Computed values

We ran r2SCAN+rVV10 on cadmium telluride (110) (F-43m)/yttrium scandate (001) (Pnma) and found that its work of separation is 0.63 J/m², its shortest nearest-neighbor distance across the interface is 2.22 angstrom and its interface dipole barrier is 0.62 eV.
When P63/mmc InGaO3(10-12) on F-43m ScPtSb(110) is calculated with r2SCAN+rVV10, the work of separation is 1.76 J/m², the shortest nearest-neighbor distance across the interface is 1.94 angstrom and the interface dipole barrier is 1.37 eV.
We ran r2SCAN+rVV10 on indium monoselenide (0001) (P6<sub>3</sub>/mmc)/cadmium sulfide (10-10) (P6<sub>3</sub>mc) and found that its work of separation is 0.33 J/m², its shortest nearest-neighbor distance across the interface is 3.04 angstrom and its interface dipole barrier is -0.69 eV.
When AlInP<sub>2</sub>(112) (P-4m2) [zincblende (110)]/lutetium oxide (110) (Ia-3) is calculated with r2SCAN+rVV10, the work of separation is 0.93 J/m², the shortest nearest-neighbor distance across the interface is 1.78 angstrom and the interface dipole barrier is 1.67 eV.
When AuSn(10-11) (P6<sub>3</sub>/mmc)/gallium arsenide (110) (F-43m) is calculated with r2SCAN+rVV10 (remark: this method failed a lab check: work of separation), the work of separation is 0.95 J/m².
When C2/m Ta2Te3(20-1) on Pm-3m YMg(100) is calculated with r2SCAN+rVV10, the work of separation is 1.60 J/m², the shortest nearest-neighbor distance across the interface is 2.85 angstrom and the V<sub>CPD</sub> is 1.84 eV.
We ran r2SCAN+rVV10 on magnesium fluoride (100) (P4<sub>2</sub>/mnm)/cuprous chromite (1-102) (R-3m) and found that its work of separation is 0.86 J/m², its shortest nearest-neighbor distance across the interface is 1.99 angstrom and its interface dipole barrier is 0.56 eV.
When ScPt<sub>3</sub>(100) (Pm-3m)/Ni<sub>3</sub>Sn<sub>4</sub>(001) (C2/m) is calculated with r2SCAN+rVV10, the work of separation is 3.69 J/m², the shortest nearest-neighbor distance across the interface is 2.63 angstrom and the V<sub>CPD</sub> is 0.86 eV.
When LaZn<sub>5</sub>(0001) (P6/mmm)/Ti<sub>2</sub>GaC(0001) (P6<sub>3</sub>/mmc) is calculated with r2SCAN+rVV10, the work of separation is 4.23 J/m², the shortest nearest-neighbor distance across the interface is 2.69 angstrom and the V<sub>CPD</sub> is -0.03 eV.
When scandium monogermanide (001) (Cmcm)/indium monoselenide (0001) (P-6m2) is calculated with r2SCAN+rVV10 (remark: this method failed a lab check: work of separation), the work of separation is 0.48 J/m².
We ran r2SCAN+rVV10 on aluminum(111) (Fm-3m)/barium hexafluorogermanate (11-20) (R-3m) (remark: this method failed a lab check: work of separation) and found that its work of separation is 0.28 J/m².
When P21/m ZrSe3(001) on F-43m AlSb(110) is calculated with r2SCAN+rVV10, the work of separation is 0.32 J/m², the shortest nearest-neighbor distance across the interface is 2.35 angstrom and the interface dipole barrier is 0.28 eV.